Calculated properties

BEEF-vdW on rescaled rev-vdW-DF2 geometries gives the δ-Ni2Si(100) slab in which one Ni atom 3.8 Å below the Ni-terminated surface is replaced by Ag (indexed with b < a < c) (remark: the same calculation in rev-vdW-DF2 missed its lab check on pure metals; the clean slab may be magnetic) a formation energy of substitutional Ag on the Ni site, referenced to solid Ag and ferromagnetic solid Ni of 2.10 eV.

RPBE on rescaled rev-vdW-DF2 geometries gives a single Ir-for-Ni substitution 2.1 Å under the mixed Al–Ni termination of NiAl(110) (remark: the same calculation in rev-vdW-DF2 missed its lab check on pure metals) a formation energy of substitutional Ir on the Ni site, referenced to solid Ir and ferromagnetic solid Ni of -0.46 eV and an E_seg (vs. equivalent site 4.2 Å deep, negative when this site is preferred) of 0.00 eV.

rev-vdW-DF2 gives the Mo_Ni defect 5.0 Å beneath the Ni/Si-terminated (010) surface of NiSi (indexed with b < a < c) (remark: this method missed its lab check on pure metals) a formation energy of substitutional Mo on the Ni site, referenced to solid Mo and ferromagnetic solid Ni of 1.70 eV.

r2SCAN+rVV10 on rescaled rev-vdW-DF2 geometries gives Zn in place of one Rh atom 4.3 Å below the Al/Rh-terminated RhAl(110) surface (remark: the same calculation in rev-vdW-DF2 missed its lab check on pure metals) a Zn-for-Rh substitution energy vs. solid zinc and rhodium of 2.71 eV.

BEEF-vdW on rescaled rev-vdW-DF2 geometries gives Ge_Mo in the outermost atomic layer of Mo(110) (remark: the same calculation in rev-vdW-DF2 missed its lab check on pure metals) a Ge-for-Mo substitution energy vs. solid germanium and molybdenum of -1.49 eV and an E_seg (vs. equivalent site 4.4 Å deep, negative when this site is preferred) of -1.58 eV.

RPBE on rescaled rev-vdW-DF2 geometries gives a single aluminum atom substituted into the ruthenium lattice 2.1 Å beneath the (0001) face (remark: the same calculation in rev-vdW-DF2 missed its lab check on pure metals) an Al-for-Ru substitution energy vs. solid aluminum and ruthenium of -0.87 eV and an E_seg (vs. equivalent site 4.2 Å deep, negative when this site is preferred) of -0.23 eV.

BEEF-vdW on rescaled rev-vdW-DF2 geometries gives As in place of one Ni atom 4.0 Å below the ferromagnetic Ni(111) surface (remark: the same calculation in rev-vdW-DF2 missed its lab check on pure metals) an energy to replace one nickel atom with arsenic, referred to gaseous AsH3 less 3/2 H2 and to ferromagnetic solid nickel of -1.12 eV.

rev-vdW-DF2 predicts that Cl in place of one Si atom in the top plane of the Co/Si-terminated CoSi(100) surface (Cl relaxes off the site) (remark: this method missed its lab check on pure metals; the clean slab may be magnetic) has a substitution energy ΔE_sub (Cl source: HCl gas minus 0.5 H2, Si sink: solid Si) of 0.39 eV.